DFT results

Formula & Functional & Remark & Hopping diffusion barrier in the easiest direction [eV] \\
\hline
a single Ru adatom on monolayer MoSe2 & r²SCAN+rVV10 in VASP & this method missed its lab check on barriers & 0.961 \\
Sb_1 on Pt(111) & RPBE & the same calculation in r2SCAN+rVV10 missed its lab check on barriers & 0.255 \\